Calculated properties

Crystal & Space group & Case & Theory & Remark & ΔE$_f$ [eV/atom] & experiment \\
\hline
BaYNaTe$_3$ & #63 & - & PET-OMAD-S (machine-learned potential) & - & -1.36 & - \\
KAgO$_2$ & #15 & - & r²SCAN & - & -0.80 & - \\
TiRh$_2$Al & #123 & - & optB88-vdW & doubtful: it includes the strain energy of another functional's geometry & -0.93 & - \\
Au$_3$NiSn$_3$ & #148 & - & rev-vdW-DF2 & doubtful: it includes the strain energy of another functional's geometry & -0.07 & - \\
HfTiPt$_{10}$ & #12 & - & GGA-PBEsol & - & -0.68 & - \\
MgPt$_5$Al$_4$ & #123 & - & GGA-PBEsol & - & -0.95 & - \\
Sc4PtCdAlGa & R3m & - & GGA-PBEsol & - & -0.66 & - \\
CSi5 & C222 & - & r²SCAN & - & 0.18 & - \\
Nb$_3$Co$_2$Al$_3$ & #189 & - & PET-OMat-S (machine-learned potential) & - & -0.27 & - \\
Ga4SbBi3 & R3m & - & r²SCAN & - & -0.07 & - \\
Li$_2$BaGeSTeSe$_2$ & #8 & - & GGA-PBEsol & - & -1.10 & - \\
Ta$_5$VPt$_2$ & #115 & - & MS-B86bl & doubtful: it includes the strain energy of another functional's geometry & -0.46 & - \\
Zr2FeCo & P4/mmm & - & rMS-RPBEl & doubtful: it includes the strain energy of another functional's geometry & -0.29 & - \\
Y3PdAg2 & P4/mmm & - & GGA-PBEsol & - & -0.53 & - \\
Y$_3$Au$_2$Cd$_3$ & #189 & - & RPA@r2SCAN & - & -0.61 & - \\
Nb$_4$In$_3$ & #139 & - & PET-OMat-S (machine-learned potential) & - & 0.05 & - \\
FeRhPtAu$_5$ & #25 & - & r²SCAN & - & 0.06 & - \\
NbPt$_2$Se$_3$Te$_3$ & #156 & - & rev-vdW-DF2 & - & -0.41 & - \\
HfSTe & #216 & - & LAK & - & -1.31 & - \\
TiPt$_2$Ni & #139 & - & DFT-LDA & - & -0.80 & - \\
Pb$_2$H$_4$O$_2$SSe & #7 & - & r²SCAN & doubtful: it includes the strain energy of another functional's geometry & -0.29 & - \\
MgCd$_3$Se$_2$Te$_2$ & #65 & - & DFT-LDA & - & -0.47 & - \\
MgCdHgS$_3$ & #20 & - & WC & doubtful: it includes the strain energy of another functional's geometry & -0.73 & - \\
ReIr$_3$ & #194 & - & DFT-LDA & doubtful: it includes the strain energy of another functional's geometry & -0.14 & - \\
HgAl2Te4 & P-42m & - & PET-OMAD-S (machine-learned potential) & - & -0.33 & - \\
Pd$_5$ZnSb & #123 & - & BEEF-vdW & - & -0.39 & - \\
KCrS$_2$O$_8$ & #147 & - & r²SCAN & - & -1.89 & KCrS2O8 (phase not stated): formation enthalpy = -2.03 eV/atom (298 K) \\
Au$_4$Ag$_3$CdIn & #2 & P-1-ordered, unlike-pair fraction 100% & HSE & doubtful: it includes the strain energy of another functional's geometry & -0.13 & - \\
Ti$_4$FeCo$_3$ & #139 & I4/mmm-ordered, unlike-pair fraction 42% & PET-OMat-S (machine-learned potential) & - & -0.40 & - \\
HfMoSi₄W₂ & Pmmm, no. 47 & - & PET-OMat-S (machine-learned potential) & - & -0.03 & - \\
Hf$_3$PbO & #63 & - & OFR2 & - & -1.02 & - \\
L12 TiAl$_3$ & - & - & GGA-PBEsol & - & -0.38 & TiAl3 (I4/mmm): formation enthalpy = -142.26 kJ/mol, or -0.36861 eV/atom (298 K) \\